compound	symmetry	functional	result
BiCo2BP2O10	P2_1/m	r2SCAN+U shifted to the HSE06 gap	refractive index at 589 nm (at 17° from c) 1.85; refractive index at 589 nm (along b) 1.87; refractive index at 589 nm (at 35° from a) 1.87
CaTiIrO6	P-31c	DFT (r2SCAN)	hole mass (in the ab plane) 7.1 m_e; hole mass (along c) 10 m_e